{"compound": "Zr3C2N", "space_group": "P-31m", "system": "(10-10) surface, 14.6 Å film", "method": "PBE", "DOS within ~0.2 eV of EF [states/eV per atom]": 0.409}
{"compound": "fluorite-type CoSi2", "space_group": "Fm-3m", "system": "(110) surface, 15.0 Å film", "method": "PBE", "DOS within ~0.2 eV of EF [states/eV per atom]": 0.458}
{"compound": "(11-20)-oriented Zr2CS MAX phase surface", "system": "6.8 Å film", "method": "PBEsol", "DOS within ~0.2 eV of EF [states/eV per atom]": 0.539}
{"compound": "(001)-oriented Ge1 Si1 Ti1 surface", "space_group": "P2/c, monoclinic", "system": "9.0 Å film", "method": "r2SCAN", "DOS within ~0.2 eV of EF [states/eV per atom]": 0.513}
{"compound": "FeCoNi2", "space_group": "P4mm", "system": "(110) surface, 3.5 Å film", "method": "PBEsol", "remark": "doubtful", "DOS within ~0.2 eV of EF [states/eV per atom]": 1.352}
{"compound": "WTe2", "space_group": "Pmn21", "system": "sheet, 3 layers", "method": "r²SCAN+rVV10", "DOS within ~0.2 eV of EF [states/eV per atom]": 0.166}
{"compound": "Fe1 S4 Ti2", "space_group": "C2/m, monoclinic", "method": "PBE", "DOS within ~0.2 eV of EF [states/eV per atom]": 0.651}
{"compound": "(10-10)-oriented Pt2 Si1 surface", "space_group": "P-62m, hexagonal", "system": "22.5 Å film", "method": "PBEsol", "DOS within ~0.2 eV of EF [states/eV per atom]": 0.232}
{"compound": "ZrWC", "space_group": "P3m1", "system": "(11-20) surface, 6.2 Å film", "method": "PBEsol", "DOS within ~0.2 eV of EF [states/eV per atom]": 0.640}
{"compound": "(110)-oriented B2 TaMo surface", "system": "4.5 Å film", "method": "PBE", "DOS within ~0.2 eV of EF [states/eV per atom]": 1.301}
{"compound": "Al2Cu", "space_group": "P2/m", "method": "r²SCAN+rVV10", "DOS within ~0.2 eV of EF [states/eV per atom]": 0.269}
{"compound": "(11-20)-oriented WC-type TaN surface", "system": "5.9 Å film", "method": "PBE", "DOS within ~0.2 eV of EF [states/eV per atom]": 0.575}
{"compound": "Cu1 Sn1", "system": "(10-10) film, about 7 Å thick", "method": "PW91", "remark": "doubtful", "DOS within ~0.2 eV of EF [states/eV per atom]": 0.479}
{"compound": "tetragonal BaFe2As2", "method": "LDA", "remark": "doubtful", "DOS within ~0.2 eV of EF [states/eV per atom]": 0.657}
{"compound": "(100)-oriented ordered PdGe0.5Si0.5 surface", "space_group": "Pmn21, orthorhombic", "system": "3.4 Å film", "method": "PBE", "remark": "doubtful", "DOS within ~0.2 eV of EF [states/eV per atom]": 0.279}
{"compound": "(110)-oriented Mo2 W1 surface", "space_group": "I4/mmm, tetragonal", "system": "6.6 Å film", "method": "PBEsol", "DOS within ~0.2 eV of EF [states/eV per atom]": 1.010}